{"compound": "SrPd2In", "space_group": "Pnma", "system": "(101) surface", "method": "r²SCAN", "work function [eV]": 2.62}
{"compound": "Ni3Ga", "space_group": "Pm-3m", "system": "(111) surface", "method": "r²SCAN", "work function [eV]": 4.81}
{"compound": "Ta2CoB2(1 0 0) surface", "space_group": "P4/mbm", "method": "r²SCAN", "work function [eV]": 4.53}
{"compound": "Mn5Ir", "space_group": "Cmmm", "system": "(101) surface", "method": "r²SCAN", "work function [eV]": 3.91}
{"compound": "GdNi3(01-12) surface", "space_group": "R-3m", "method": "r²SCAN", "work function [eV]": 3.64}
{"compound": "Rb2Au5In3(2 1 0) surface", "space_group": "C2/m", "method": "r²SCAN", "work function [eV]": 3.29}
{"compound": "CoAlSi(1 0 1) surface", "space_group": "Pnma", "system": "no spin", "method": "r²SCAN", "work function [eV]": 4.19}
{"compound": "Nb4CoSi(2 2 1) surface", "space_group": "P4/mcc", "system": "no spin", "method": "r²SCAN", "work function [eV]": 4.09}
{"compound": "orthorhombic Ni3Sb(0 0 1) surface", "system": "no spin", "method": "GGA-PBEsol", "work function [eV]": 4.68}
{"compound": "Ti4MoCo(1 0 0) surface", "space_group": "Cmmm", "method": "r²SCAN", "work function [eV]": 4.32}
{"compound": "Fe5AlSi4", "space_group": "P212121", "system": "(013) surface", "method": "r²SCAN", "work function [eV]": 4.64}
{"compound": "Y3Cu2Ga(01-13) surface", "space_group": "P-3m1", "method": "r²SCAN", "work function [eV]": 3.30}
{"compound": "MnFe2Sn3", "space_group": "Cmmm", "system": "(110) surface", "method": "r²SCAN", "work function [eV]": 4.33}
{"compound": "V3Mo2B6", "space_group": "Cmmm", "system": "(131) surface", "method": "r²SCAN", "work function [eV]": 4.68}
{"compound": "Mn2Fe(1 1 0) surface", "space_group": "I4/mmm", "method": "r²SCAN", "work function [eV]": 4.36}
{"compound": "La2AgAuCd", "space_group": "Cmmm", "system": "(130) surface", "method": "r²SCAN", "work function [eV]": 3.05}